With r2SCAN meta-GGA, we obtain for a Ga atom (bonded to 4 O; 3.56 Å from the defect) at interstitial H (charge -1; as H on metal; nearest metals Zn at 1.6 Å, Zn at 1.7 Å, Ga at 2.7 Å, Zn at 3.1 Å and In at 3.1 Å) in amorphous InGaZnO<sub>4</sub> with a low mass density of 5.24 g cm⁻³ (remark: not checked against measurements; a learned potential made the glass; usually not the lowest form at this charge; without the cell's charged background, about 0.2 eV higher per unit of positive charge; with the core hole its sign may differ) a Ga 1s binding energy shift in the initial-state approximation, relative to the Ga mean in the pristine film of -0.12 eV and a change in the atom's initial-state Ga 1s binding energy on introducing the defect of -0.12 eV.

Calculations on a Ga atom (bonded to 4 O; 3.94 Å from the defect) at interstitial H (charge -1; as H on metal; nearest metals Ga at 1.6 Å, Ga at 2.4 Å, In at 2.4 Å, Zn at 2.5 Å and Zn at 3.2 Å) in amorphous In-Ga-Zn oxide (In:Ga:Zn = 1:1:2) with r2SCAN meta-GGA (remark: not checked against measurements; a learned potential made the glass; usually not the lowest form at this charge; without the cell's charged background, about 0.2 eV higher per unit of positive charge; with the core hole its sign may differ) yield a Ga 1s binding energy shift in the initial-state approximation, relative to the Ga mean in the pristine film of 0.17 eV and a change in the atom's initial-state Ga 1s binding energy on introducing the defect of 0.06 eV.

With r2SCAN meta-GGA, we obtain for a Ga atom (with a share of the trapped electrons; neighbours O at 1.84, 1.93 and 1.95 Å; nearest metal Zn at 2.34 Å; 1.53 Å from the defect) at an O vacancy (charge 0; the missing O was bonded to 1 Ga and 2 Zn; nearest metals Ga at 1.5 Å, Zn at 1.6 Å, Zn at 2.6 Å, Ga at 2.9 Å and Zn at 3.7 Å) in amorphous oxide with a metal composition of In:Ga:Zn = 1:3:6 (remark: not checked against measurements; a learned potential made the glass; includes a lasting rearrangement of the glass; with the core hole its sign may differ) a Ga 1s binding energy shift in the initial-state approximation, relative to the Ga mean in the pristine film of -0.54 eV and a change in the atom's initial-state Ga 1s binding energy on introducing the defect of -0.38 eV.

With r2SCAN meta-GGA, we obtain for a Ga atom (bonded to 4 O; 3.57 Å from the defect) at an O vacancy (charge +2; the missing O was bonded to 2 Ga and 1 Zn; nearest metals Zn at 1.6 Å, Ga at 2.4 Å, Ga at 2.7 Å, Zn at 3.5 Å and Ga at 3.5 Å) in amorphous oxide with a metal composition of In:Ga:Zn = 2:3:1 (remark: not checked against measurements; a learned potential made the glass; without the cell's charged background, about 0.2 eV higher per unit of positive charge; with the core hole its sign may differ) a Ga 1s binding energy shift in the initial-state approximation, relative to the Ga mean in the pristine film of -0.12 eV and a change in the atom's initial-state Ga 1s binding energy on introducing the defect of 0.00 eV.

Calculations on a Ga atom (bonded to 5 O; to 4 O without the defect; 3.09 Å from the defect) at an O vacancy holding one H (charge -1; as H on metal; the missing O was bonded to 3 Ga; nearest metals Ga at 2.1 Å, Ga at 2.2 Å, Ga at 2.3 Å, Ga at 3.1 Å and Ga at 3.7 Å) in amorphous indium gallium oxide with an atomic In:Ga ratio of 1:5 with r2SCAN meta-GGA (remark: not checked against measurements; a learned potential made the glass; metals trap two of the electrons, and in HSE06 such forms are almost never as stable as charge +1; includes a lasting rearrangement of the glass; without the cell's charged background, about 0.2 eV higher per unit of positive charge; with the core hole its sign may differ) yield a Ga 1s binding energy shift in the initial-state approximation, relative to the Ga mean in the pristine film of -0.23 eV and a change in the atom's initial-state Ga 1s binding energy on introducing the defect of -0.49 eV.

With r2SCAN meta-GGA, we obtain for a Ga atom (bonded to 6 O; 3.15 Å from the defect) at an O vacancy holding two H (charge 0; as two H on metals; the missing O was bonded to 1 In and 2 Ga; nearest metals Ga at 2.1 Å, Ga at 2.4 Å, In at 2.5 Å, Ga at 2.9 Å and Ga at 3.3 Å) in amorphous oxide with a metal composition of In:Ga:Zn = 1:4:1 (remark: not checked against measurements; a learned potential made the glass; with the core hole its sign may differ) a Ga 1s binding energy shift in the initial-state approximation, relative to the Ga mean in the pristine film of 0.06 eV and a change in the atom's initial-state Ga 1s binding energy on introducing the defect of 0.28 eV.

With r2SCAN meta-GGA, we obtain for a Ga atom (neighbours O at 1.84, 1.88, 1.88 and 1.93 Å; nearest metal In at 3.16 Å) in amorphous oxide with a metal composition of In:Ga:Zn = 2:1:1 (defect-free, melt-quenched sample 6) (remark: not checked against measurements; a learned potential made the glass) a Ga 1s binding energy shift in the initial-state approximation, relative to the Ga mean in the pristine film of 0.13 eV.

With r2SCAN meta-GGA, we obtain for a Ga atom (bonded to 4 O; 3.49 Å from the defect) at an O vacancy (charge +2; the missing O was bonded to 1 In and 2 Ga; nearest metals In at 1.8 Å, Ga at 1.9 Å, Ga at 2.2 Å, Ga at 3.5 Å and Zn at 3.7 Å) in amorphous oxide with a metal composition of In:Ga:Zn = 1:2:1 (remark: not checked against measurements; a learned potential made the glass; includes a lasting rearrangement of the glass; without the cell's charged background, about 0.2 eV higher per unit of positive charge; with the core hole its sign may differ) a Ga 1s binding energy shift in the initial-state approximation, relative to the Ga mean in the pristine film of -0.03 eV and a change in the atom's initial-state Ga 1s binding energy on introducing the defect of 0.10 eV.

With r2SCAN meta-GGA, we obtain for a Ga atom (neighbours O at 1.83, 1.84, 1.85 and 1.86 Å; nearest metal Ga at 3.05 Å; 2.5 Å from the defect) at interstitial H (charge +1; as a hydroxyl; nearest metals Ga at 2.3 Å, Ga at 2.4 Å, Ga at 2.5 Å, Ga at 2.5 Å and Ga at 3.1 Å) in amorphous Ga-Zn oxide (Ga:Zn = 5:1) (remark: not checked against measurements; a learned potential made the glass; without the cell's charged background, about 0.2 eV higher per unit of positive charge; with the core hole its sign may differ) a Ga 1s binding energy shift in the initial-state approximation, relative to the Ga mean in the pristine film of 0.37 eV and a change in the atom's initial-state Ga 1s binding energy on introducing the defect of 0.54 eV.

Calculations on a Ga atom (with a share of the trapped electrons; neighbours O at 1.88, 1.98 and 2.04 Å; nearest metal Ga at 2.63 Å; 1.52 Å from the defect) at an O vacancy (charge 0; the missing O was bonded to 3 Ga; nearest metals Ga at 1.5 Å, Ga at 1.6 Å, Ga at 2.5 Å, Ga at 3.3 Å and Ga at 3.3 Å) in amorphous Ga2O3 with r2SCAN meta-GGA (remark: not checked against measurements; a learned potential made the glass; with the core hole its sign may differ) yield a Ga 1s binding energy shift in the initial-state approximation, relative to the Ga mean in the pristine film of 0.01 eV and a change in the atom's initial-state Ga 1s binding energy on introducing the defect of -0.02 eV.

With r2SCAN meta-GGA, we obtain for a Ga atom (with a share of the trapped electrons; neighbours O at 1.85, 1.89 and 1.92 Å; nearest metal In at 2.69 Å; 1.4 Å from the defect) at an O vacancy (charge 0; the missing O was bonded to 3 In and 1 Ga; nearest metals Ga at 1.4 Å, In at 1.8 Å, In at 2.3 Å, In at 2.9 Å and Ga at 3.7 Å) in amorphous oxide with a metal composition of In:Ga:Zn = 3:2:1 (remark: not checked against measurements; a learned potential made the glass; the structure isn't a minimum in HSE06; with the core hole its sign may differ) a Ga 1s binding energy shift in the initial-state approximation, relative to the Ga mean in the pristine film of 0.04 eV and a change in the atom's initial-state Ga 1s binding energy on introducing the defect of 0.07 eV.

Calculations on a Ga atom (bonded to 5 O; 3.50 Å from the defect) at an O vacancy holding one H (charge +1; as H on metal; the missing O was bonded to 3 In; nearest metals In at 2.0 Å, In at 2.2 Å, In at 2.2 Å, Ga at 3.0 Å and Zn at 3.1 Å) in amorphous In-Ga-Zn oxide (In:Ga:Zn = 4:2:3) with r2SCAN meta-GGA (remark: not checked against measurements; a learned potential made the glass; without the cell's charged background, about 0.2 eV higher per unit of positive charge; with the core hole its sign may differ) yield a Ga 1s binding energy shift in the initial-state approximation, relative to the Ga mean in the pristine film of 0.06 eV and a change in the atom's initial-state Ga 1s binding energy on introducing the defect of 0.04 eV.

Calculations on a Ga atom (bonded to 4 O; 1.73 Å from the defect) at an O vacancy (charge +2; the missing O was bonded to 3 Ga; nearest metals Ga at 1.7 Å, Ga at 1.9 Å, Zn at 3.1 Å, Zn at 3.3 Å and Ga at 3.4 Å) in amorphous oxide with a metal composition of In:Ga:Zn = 1:3:2 with r2SCAN meta-GGA (remark: not checked against measurements; a learned potential made the glass; includes a lasting rearrangement of the glass; without the cell's charged background, about 0.2 eV higher per unit of positive charge; with the core hole its sign may differ) yield a Ga 1s binding energy shift in the initial-state approximation, relative to the Ga mean in the pristine film of 0.45 eV and a change in the atom's initial-state Ga 1s binding energy on introducing the defect of 0.61 eV.

Calculations on a Ga atom (bonded to 4 O; 3.74 Å from the defect) at interstitial H (charge -1; as a hydroxyl; nearest metals Ga at 2.3 Å, Zn at 2.4 Å, Ga at 2.7 Å, Ga at 2.8 Å and Zn at 2.9 Å) in amorphous gallium zinc oxide with an atomic Ga:Zn ratio of 1:2 with r2SCAN meta-GGA (remark: not checked against measurements; a learned potential made the glass; metals trap two of the electrons, and in HSE06 such forms are almost never as stable as charge +1; without the cell's charged background, about 0.2 eV higher per unit of positive charge; with the core hole its sign may differ) yield a Ga 1s binding energy shift in the initial-state approximation, relative to the Ga mean in the pristine film of 0.13 eV and a change in the atom's initial-state Ga 1s binding energy on introducing the defect of 0.23 eV.

With r2SCAN meta-GGA, we obtain for a Ga atom (bonded to 4 O; 2.39 Å from the defect) at interstitial H (charge -1; as H on metal; nearest metals Ga at 1.6 Å, Ga at 2.4 Å, Zn at 2.5 Å, Zn at 3.0 Å and In at 3.5 Å) in amorphous oxide with a metal composition of In:Ga:Zn = 2:2:1 (remark: not checked against measurements; a learned potential made the glass; usually not the lowest form at this charge; includes a lasting rearrangement of the glass; without the cell's charged background, about 0.2 eV higher per unit of positive charge; with the core hole its sign may differ) a Ga 1s binding energy shift in the initial-state approximation, relative to the Ga mean in the pristine film of 0.17 eV and a change in the atom's initial-state Ga 1s binding energy on introducing the defect of -0.07 eV.

With r2SCAN meta-GGA, we obtain for a Ga atom (with a share of the trapped electrons; neighbours O at 1.89 and 1.90 Å; H at 1.58 Å; nearest metal Ga at 2.40 Å; 1.3 Å from the defect) at an O vacancy holding one H (charge -1; as H on metal; the missing O was bonded to 2 Ga and 1 Zn; nearest metals Ga at 1.3 Å, Ga at 2.0 Å, Zn at 2.1 Å, Ga at 3.1 Å and Ga at 3.3 Å) in amorphous Ga-Zn oxide (Ga:Zn = 2:1) (remark: not checked against measurements; a learned potential made the glass; metals trap two of the electrons, and in HSE06 such forms are almost never as stable as charge +1; without the cell's charged background, about 0.2 eV higher per unit of positive charge; with the core hole its sign may differ) a Ga 1s binding energy shift in the initial-state approximation, relative to the Ga mean in the pristine film of 0.25 eV and a change in the atom's initial-state Ga 1s binding energy on introducing the defect of 0.05 eV.